Computed values

When the (331) facet of Sm₂Nb₂O₇ in Fd3̄m, cubic is calculated with r2SCAN (remark: perhaps lowered by a distortion), the surface energy is 1.07 J/m2.
When Ta₃Fe₆ZnGeSb in Imm2, orthorhombic is calculated with r2SCAN, the density is 11.57 g/cm³, the energy above competing phases is 148 meV/atom, the cohesive energy is 5.00 eV/atom and the states at Fermi level is 0.41 per eV per atom.
When AcInSeS in I4̄m2, tetragonal is calculated with optB86b-vdW, the calculated band gap is 0.35 eV.
We ran r2SCAN on Pd3RhSe4 in P2/m and found that its formation energy is -0.32 eV/atom.
We ran r2SCAN+rVV10 on Cd₃TeO₆ in R3̄, rhombohedral and found that its formation energy is -1.32 eV/atom.
We ran r2SCAN+rVV10 on InNbS₄ in P2/c, monoclinic (spin-unpolarized) and found that its formation energy is -0.82 eV/atom.
We ran r2SCAN on NaLi3S2 in P-3m1 and found that its density is 1.89 g/cm³, its energy above competing phases is 68 meV/atom and its cohesive energy is 3.34 eV/atom.
We ran r2SCAN on BiGaO₃ in R3c, rhombohedral and found that its formation energy is -1.65 eV/atom.
We ran r2SCAN on ordered Ge₀.₅Si₀.₅Se₂ in P2₁/c, monoclinic and found that its density is 3.66 g/cm³, its energy above competing phases is -1 meV/atom and its cohesive energy is 3.53 eV/atom.
We ran r2SCAN on BaMnRuH₆ in Cc, monoclinic and found that its lead of the best altermagnetic order over the best other is -13.3 meV per magnetic atom.
When LiCaFeN₂ in P3m1, trigonal is calculated with r2SCAN, the largest atomic moment is 3.26 μB, the magnetisation is 0.00 T and the lead of parallel spins over the best other order is -366 meV per magnetic atom.
When CuW₂O₇ in C2/c, monoclinic is calculated with r2SCAN+rVV10 (remark: the magnetic order is undecided), the largest atomic moment is 0.69 μB, the magnetisation is 0.10 T and the lead of parallel spins over the best other order is -0.1 meV per magnetic atom.
When CuNi₄Se₅ in R3m, rhombohedral is calculated with r2SCAN+rVV10, the volume is 16.6 Å³/atom.
When TiO(CO3) in Pbca is calculated with r2SCAN+rVV10, the magnetic moment is 0.00 μB/atom.
We ran r2SCANh on Ge₂ReO₆ in P3̄1m, trigonal and found that its calculated least direct gap is 2.32 eV, its density is 8.08 g/cm³ and its energy above competing phases is 84 meV/atom.
When SnTe₂ in P3̄m1, trigonal (spin-unpolarized) is calculated with r2SCAN+rVV10, the density is 6.41 g/cm³, the cohesive energy is 2.97 eV/atom and the states at Fermi level is 0.322 per eV per atom.
When the (100) facet of FeInO₃ in Pna2₁, orthorhombic is calculated with r2SCAN, the ionization potential is 5.37 eV.
When Sc₂Ti₃Be₂B₈N₂ in P3̄m1, trigonal is calculated with PBEsol, the density is 4.19 g/cm³, the energy above competing phases is 20 meV/atom and the states at Fermi level is 0.20 per eV per atom.
When BiGeRuO₇ in Cc, monoclinic is calculated with r2SCAN+rVV10, the formation energy is -1.17 eV/atom.
We ran r2SCAN+U on CoWO₃(CO₃) in P2₁/c, monoclinic and found that its largest atomic moment is 2.64 μB, its magnetisation is 0.00 T and its lead of parallel spins over the best other order is -4 meV per magnetic atom.
When TiCrPt₆ in P6₃/mmc, hexagonal is calculated with r2SCAN, the largest atomic moment is 3.22 μB, the magnetisation is 0.34 T, the size of the spin polarisation at Fermi level is 38 % and the lead of parallel spins over the best other order is 55 meV per magnetic atom.
When VF₂ in P3̄m1, trigonal is calculated with r2SCAN+rVV10, the density is 4.09 g/cm³ and the cohesive energy is 5.19 eV/atom. As measured, VF2 (P42/mnm) has a density of 3.96 g/cm³ (293 K).
We ran HSE06 on PdH₂S₄O₁₄ in P2₁/c, monoclinic and found that its calculated least direct gap is 4.28 eV.
We ran r2SCAN on Ge₂ON₂ in Cc, monoclinic and found that its formation energy is -0.38 eV/atom.
We ran r2SCAN+rVV10 on Ag₂ZnPtS₄ in P2/c, monoclinic and found that its magnetic moment is 0.00 μB/atom.
When BeAl2O4 in P-3m1 is calculated with r2SCAN, the formation energy is -3.18 eV/atom. Experiment gives BeAl2O4 (Pnma) a formation enthalpy of -549.4 kcal/mol, or -3.403 eV/atom (298 K).
When the (010) surface of PbAl2O4 in Ama2 is calculated with r2SCAN, the surface energy is 1.15 J/m2.
We ran r2SCAN+rVV10 on In10SnS14 in Pm and found that its density is 4.89 g/cm³, its energy above competing phases is 16 meV/atom and its cohesive energy is 3.64 eV/atom. When In5Sn0.5S7 (alloy, monoclinic) is measured, the density is 4.89 g/cm³.
When the (32̄1̄2) facet of V₁₂Cu₃Ga₄AlN₄ in R3, rhombohedral is calculated with PBEsol, the surface energy is 2.68 J/m2.
When ZrMnFe in Amm2, orthorhombic is calculated with r2SCAN, the shear modulus is 76 GPa and the Young's modulus is 185 GPa.
We ran r2SCAN on Co8Al in I4/mmm and found that its largest atomic moment is 1.84 μB, its magnetisation is 1.61 T, its size of the spin polarisation at Fermi level is 50 % and its lead of parallel spins over the best other order is 191 meV per magnetic atom.
When the (001) facet of BaCrAs in P4/nmm, tetragonal is calculated with r2SCAN+rVV10, the surface energy is 0.34 J/m2.